| formula | symmetry | measured | functional | result |
|---|---|---|---|---|
| NaYO$_2$ (sodium yttrium oxide) | R-3m, #166 | - | DFT (r2SCAN) | density 4.33 g/cm³; energy above competing phases 10 meV/atom; cohesive energy 5.76 eV/atom |
| KTe$_2$F$_9$ | P-1, #2 | - | r2SCAN+rVV10 | density 4.21 g/cm³; energy above competing phases -7 meV/atom; cohesive energy 3.63 eV/atom |
| Tl$_3$AsSe$_3$ (thallium arsenic selenide) | R3m, #160 | density 7.83 g/cm³ | DFT (r2SCAN) | density 7.28 g/cm³; energy above competing phases 7 meV/atom; cohesive energy 2.77 eV/atom |
| Cu$_2$BeSiS$_4$ | I-4, #82 | - | r2SCAN+rVV10 | density 3.70 g/cm³; energy above competing phases -17 meV/atom; cohesive energy 4.40 eV/atom |
| Ca$_4$Al$_2$Si$_2$O$_{11}$ | C2, #5 | - | DFT (r2SCAN) | density 3.63 g/cm³; energy above competing phases 35 meV/atom; cohesive energy 6.23 eV/atom |
| L12 zirconium trialuminide | - | ZrAl3 (tetragonal, I4/mmm): density 4.1 g/cm³ | r2SCAN+rVV10 | density 4.21 g/cm³; energy above competing phases 23 meV/atom; cohesive energy 4.81 eV/atom; states at Fermi level 0.42 per eV per atom |
| Ba$_3$La$_2$O$_6$ | P-3m1, #164 | - | DFT (r2SCAN) | density 6.13 g/cm³; energy above competing phases 12 meV/atom |
| Sr$_2$Ag$_3$Sn | Pmc2$_1$, #26 | - | DFT (r2SCAN) | density 6.43 g/cm³; energy above competing phases 34 meV/atom; cohesive energy 2.98 eV/atom; states at Fermi level 0.63 per eV per atom |
| BaCu$_4$S$_4$ | I4/m, #87 | - | DFT (r2SCAN) | density 5.09 g/cm³; energy above competing phases 14 meV/atom; cohesive energy 4.03 eV/atom; states at Fermi level 0.53 per eV per atom |
| Li$_3$Zn$_2$SbO$_6$ | C2/m, #12 | - | DFT (r2SCAN) | density 5.31 g/cm³; energy above competing phases 12 meV/atom; cohesive energy 4.13 eV/atom |
| HfZr23N12 | Pmm2 | - | DFT (r2SCAN) | density 7.00 g/cm³; energy above competing phases 1 meV/atom; cohesive energy 6.79 eV/atom; states at Fermi level 0.43 per eV per atom |
| Mg$_4$CdTe$_5$ | P3m1, #156 | - | r2SCAN+rVV10 | density 4.18 g/cm³; energy above competing phases 2 meV/atom; cohesive energy 3.02 eV/atom |